Calculated properties

[r2SCAN] amorphous 1:3:6 indium-gallium-zinc oxide, O atom (bonded to 1 Ga and 3 Zn; 3.06 Å from the defect) at an O vacancy (charge +2; the missing O was bonded to 1 In and 3 Zn; nearest metals Zn at 2.0 Å, Zn at 2.0 Å, In at 2.4 Å, Zn at 2.5 Å and Zn at 2.9 Å) (remark: such values missed their lab check; a learned potential made the glass): ¹⁷O C_Q = -2.38 MHz, electric field gradient asymmetry parameter = 0.21
[LAK on r2SCAN geometries] amorphous ternary oxide containing indium and gallium in a mole ratio of 1 to 1, Ga atom (bonded to 6 O; 2.74 Å from the defect) at interstitial H (charge -1; as a hydroxyl; nearest metals Ga at 2.3 Å, In at 2.6 Å, In at 2.7 Å, Ga at 2.7 Å and Ga at 2.7 Å) (remark: such values missed their lab check; a learned potential made the glass; metals trap two of the electrons, and in HSE06 such forms are almost never as stable as charge +1; includes a lasting rearrangement of the glass): ⁷¹Ga quadrupolar coupling constant C_Q = -19.2 MHz
[HSE06] anatase (titanium dioxide), Ni substitutional on Ti, total magnetic moment 0 μB for q = 0 and 1 μB for q = -1 (remark: the same atoms are lower as another defect; the host also self-traps holes; such barriers missed their lab check, and real ones can be far lower): E_b,p (classical, CC diagram, q = -1 before capture) = 0.01 eV, ΔE_b for h⁺ capture (Marcus), initial charge state -1 = 0.01 eV
[r2SCAN-D4//ωB97X-D3(BJ)] abstraction reaction Ga(C2H5)3 + Cl → Ga(CH3CH)(C2H5)2 + HCl in the gas phase: enthalpy change from reactants to products at 298 K = -56.8 kJ/mol
[PBE0-D3(BJ)/SMD//B3LYP-D4] aqueous reaction Ti(OH)3-OSi(OH)3 + HCl (Ti–O cleavage, Ti silicate cluster model), pathway with the new ligand coordinating to the metal first, 3 additional explicit waters, preformed etchant complex at 1 mol/L (remark: this method missed its lab check; the metal has fewer neighbors than in many solids, so may react far more easily than its film; the metal may hold too few waters; ωB97M-V's barriers on metals are below measured ones; forms with a further bridge, which can be much lower, were left out): log10 of the reaction rate per bond in 1/s from the Eyring equation at 25 °C with the preassociated etchant complex at 1 M = 6.1
[PBE0-D3(BJ)//ωB97X-D3(BJ) (ωB97X-V for some structures)] silyl-transfer reaction MoBr4 + SiHCl3 → Mo(SiCl3)Br3 + HBr in the gas phase (remark: not checked against measurements): activation enthalpy at 298 K relative to the separated reactants on the triplet surface = 120.4 kJ/mol
[binary-encounter-Bethe (BEB) theory on G0W0 levels//ωB97X-D3(BJ)] gaseous Mg(OMe), name: methoxomagnesium (remark: not checked against measurements): total electron-impact ionization cross section at 50 eV = 8.37 Å², total electron-impact ionization cross section at 70 eV = 8.52 Å², total electron-impact ionization cross section at 100 eV = 8.08 Å², total electron-impact ionization cross section at 200 eV = 6.24 Å², total electron-impact ionization cross section at 500 eV = 3.61 Å², total electron-impact ionization cross section at 1000 eV = 2.18 Å²
[HSE06] diamond-cubic germanium [Fd-3m], complex of Si at a substitutional site and N at a substitutional site, at the measured lattice, charge 0, spin 1/2, about Cs symmetry, nucleus: Ge with 3 Ge at 2.44 to 2.45 Å, with the most spin (remark: the isotropic part lacks core polarization): isotropic hyperfine coupling A_iso of the ⁷³Ge nucleus = -154 MHz, ⁷³Ge dipolar hyperfine constant T (A∥ = a_iso + 2T) = -23.0 MHz
[HISS] monoclinic zirconia, Mg substitutional on Zr, total magnetic moment 1 μB for q = +1 and 0 μB for q = 0 (remark: the same atoms are lower as another defect; such values missed their lab check): E(q = +1, R_eq of q = 0) − E(q = +1, R_eq of q = +1) = 1.37 eV, HR factor, q = +1, starting at the q = 0 geometry = 30, effective vibrational quantum ħΩ at charge +1 along the generalized coordinate Q between charge states +1 and 0 = 41 meV, E(q = 0, R_eq of q = +1) − E(q = 0, R_eq of q = 0) = 1.68 eV, HR factor, q = 0, starting at the q = +1 geometry = 33, effective vibrational quantum ħΩ at charge 0 along the generalized coordinate Q between charge states +1 and 0 = 47 meV
[CCSD(T)//ωB97X-D3(BJ)] gas-phase ion-pair formation e⁻ + Ga(NHMe)3 → Ga(NHMe)2⁻ + NHMe⁺ (rearranged) + e⁻ (remark: not checked against measurements): 0 K thermochemical limit for the reaction = 7.98 eV
[PBEsol on r2SCAN geometries] Ru2Al3 [I4/mmm], Os diffusion via vacancies, substitutional on the Al site, paired with V_Al (remark: not checked against measurements; an upper bound; activation energies built on it missed their lab check): in-plane migration barrier, (001) plane = 1.08 eV, upper limit on the migration energy for diffusion in all three dimensions = 2.98 eV, highest transition-state energy among the impurity hops, referenced to the ground-state impurity–vacancy complex = 0.78 eV
[PBEsol] otherwise H-passivated (111) surface of Si, band of the bend of SiH bonded to three Si (2 modes per cell) beside the reacting site before the step SiH2Cl2(g) → SiH2Cl* + Cl* (at two neighbouring top atoms (bare Si and bare Si)), slab model with a cell area of 1.2 nm² (remark: not checked against measurements): IR intensity per cell with the field normal to the surface = 0.0 km/mol
[rev-vdW-DF2] Co_4 cluster on the clean AlN(10-10) surface, adsorption only, no surface reaction (remark: the same calculation in r2SCAN+rVV10 missed its lab check): energy of the non-flat (heaped or upright) geometry referenced to the flat-lying geometry = 0.07 eV
[HSE06] rutile magnesium fluoride [P4_2/mnm], Pb substitutional on Mg (remark: spin-orbit coupling matters here, and is left out; the host's gap may be too narrow): (2+/+) double donor level above the valence band = 2.34 eV, (2+/+) double donor level below the conduction band = 7.13 eV, (+/0) donor level above the valence band = 2.90 eV, (+/0) donor level below the conduction band = 6.56 eV, (0/-) acceptor level above the valence band = 9.18 eV, (0/-) acceptor level below the conduction band = 0.29 eV
[LAK on r2SCAN geometries] InGaZnO4 (space group R3m) with 6.25% Nb substitution on the In sublattice (7.7×10²⁰ cm⁻³), Ga and Zn each in their own layers, supercell of neutral dopants, lattice constants from undoped r2SCAN, 3m dopant site, SOC not included (remark: not checked against measurements; another form is close in energy, and other methods may prefer it): change in VBM energy due to doping, with the host atom cores as reference = 0.010 eV, unfolded spectral weight of the valence band maximum = 99 %, atom-projected weight of Nb at the valence band edge E_V = 0.0 %, spin splitting at the top of the valence band (E_minority − E_majority) = 0.000 eV, ΔE_CBM (doped minus undoped, host cores aligned) = 0.022 eV, CBM spectral weight = 88 %
[r2SCAN] monoclinic hafnium oxide, complex of interstitial F and a Ba substitutional on Hf, charge -1, on the O site with 3 Hf at 2.04 to 2.14 Å, atom: O with 1 O at 1.49 Å, 3 Hf at 2.11 to 2.84 Å and 1 Ba at 2.70 Å, part of the defect: ground-state Bader charge of O = -0.68 e
[r2SCAN+rVV10] a single Mn adatom on monolayer 1T-SnS2, including any reaction with the surface (remark: this method missed its lab check; it reacts with the surface, and a lower structure may well be missing): adatom binding energy E_b, free-atom reference (positive = bound) = 3.29 eV
[a mean-field microkinetic model on RPBE//rev-vdW-DF2 (worse than guessing on published processes)] thermal ALD of Cu on Cu(111) from [CuI]3, then H2O, doses: 10 Pa for 2 s then 100 Pa for 10 s, with 5 s purges (remark: this model missed its lab check; growth may be false or begin too cold, as the functionals may put it too far downhill; no growth of Cu): net growth per cycle of copper at a deposition temperature of 100 °C = 0.00 atoms/nm², net growth per cycle of copper at a deposition temperature of 200 °C = 0.00 atoms/nm²
[r2SCAN] amorphous ternary oxide containing indium and gallium in a mole ratio of 2 to 1, In atom (with a share of the trapped electrons; neighbours O at 2.13, 2.19, 2.21 and 2.39 Å; nearest metal Ga at 2.86 Å; 1.9 Å from the defect) at an O vacancy (charge 0; the missing O was bonded to 2 In and 1 Ga; nearest metals Ga at 1.6 Å, In at 1.9 Å, In at 2.6 Å, Ga at 3.1 Å and In at 3.6 Å) (remark: a learned potential made the glass): sphere-projected s population difference for the same atom (defective minus defect-free) = 0.11
[r2SCAN+rVV10] hydroxylated α-cristobalite SiO2(101) (single silanols, 4.9 OH/nm²), reaction O-InEt2* + H2O → O-InEt(OH)* + C2H6 (co-reactant's ligand exchange; following O-H* + InEt3 → O-InEt2* + C2H6; the grafted In is bonded to one O and one OH of the surface), computational cell spanning 1.63 nm^2 (remark: not checked against measurements; includes a rearrangement of the surface): pre-reaction adsorption energy (negative = energetically favorable) = -0.79 eV
[HSE06 on r2SCAN geometries] amorphous 4:1:1 indium-gallium-zinc oxide, O atom (bonded to 4 In at 2.03 to 2.58 Å), non-defective cell, melt-quench realization 6 (remark: such values missed their lab check; a learned potential made the glass): ¹⁷O C_Q = 2.22 MHz
[PBEsol] Pca2_1 HfO2:(Al,Gd) with 6.25% Al and 6.25% Gd on the cation sublattice and 3.12% charge-compensating V_O on the O sublattice, all stresses relaxed to zero, one SQS model Hf28Al2Gd2O62, homogeneous (not domain-wall) switching with polar and spacer layers swapped (remark: the same calculation in r2SCAN+rVV10 missed its lab check; the polar phase is strongly distorted; real films switch at far lower fields): intrinsic E_c from the steepest slope of the path (forward) = 6.7 MV/cm, intrinsic E_c from the steepest slope of the path (backward) = 4.1 MV/cm
[rev-vdW-DF2] bare Mo(110), ordered monolayer of the thiol C7H8S (R-SH → RS* + ½ H2, R = benzyl) (remark: not checked against measurements; a small difference, which magnifies errors): incremental reaction energy per added molecule (3.58 → 4.09 nm⁻², negative if exothermic) = -2.5 eV, incremental reaction energy per added molecule (4.09 → 4.77 nm⁻², negative if exothermic) = -2.0 eV
[harmonic transition-state theory on r2SCAN+rVV10//rev-vdW-DF2] reaction Ir(cod)(Cp)* → Ir(cod)* + (Cp)* on Ir(211) precovered with 7.7 O per nm², 1.82 nm² cell, cod: 1,5-cyclooctadiene (remark: the same calculation in rev-vdW-DF2 missed its lab check on clean surfaces' barriers; any barrier to entering the layer is left out; DFT didn't follow the whole path; may be too fast, as any rise to the separated fragments isn't counted): decadic logarithm of the reactive sticking coefficient at 300 °C in the absence of blocking by the layer = 0.0